tetragonal Ti-Mo-Rh compound Ti3Mo2Rh (space group P4/mmm, tetragonal) by DFT-LDA → density of states within about 0.4 eV of the Fermi level 1.031 states/eV per atom
Mo2P3 (space group P-6m2), neutral P interstitial, 35-atom cell by HISS → density of states within about 0.4 eV of the Fermi level 0.268 states/eV per atom
rhombohedral magnesium vanadium indium sulfide Mg2VIn3S8 (space group R-3m, rhombohedral), neutral sulfur vacancy defect (Va_S) (next to 2 In, 1 Mg and 1 V), 28 atoms per supercell by DFT-LDA → density of states within about 0.4 eV of the Fermi level 0.251 states/eV per atom, spin polarisation near the Fermi level 81.49 %, net spin moment of the cell 5.597 μB, largest spin moment on one atom 2.784 μB
rhombohedral Cu-Al compound Cu4Al3 (space group R3m, rhombohedral), zinc replacing aluminum (Zn_Al) (site 3 of 3), doped with 8.33% zinc by DFT-LDA → density of states within about 0.4 eV of the Fermi level 0.290 states/eV per atom
cubic La-Ce-Pt-In compound La3CePt16In4 (space group P-43m, cubic) by r2SCAN meta-GGA → density of states within about 0.4 eV of the Fermi level 0.723 states/eV per atom, energy of mixing from CePt4In and LaPt4In in the F-43m structure 1.824 meV/atom
monoclinic Ga2AlN2As (space group Pm, monoclinic), neutral nitrogen vacancy defect (v_N) (site 4 of 4), 24 atoms per supercell by DFT (PBEsol) → density of states within about 0.4 eV of the Fermi level 0.163 states/eV per atom
TiNi6Ge (space group P4/mmm), Cu substituting for Ni (next to 8 Ni and 4 Ti), 1 in 24 by HSE06 hybrid DFT → density of states within about 0.4 eV of the Fermi level 0.228 states/eV per atom
tetragonal cobalt zirconium silicide Co2ZrSi2 (space group I4/mmm, tetragonal), gold replacing silicon (Au_Si), 1 in every 10 substituted by HSE12s → density of states within about 0.4 eV of the Fermi level 0.313 states/eV per atom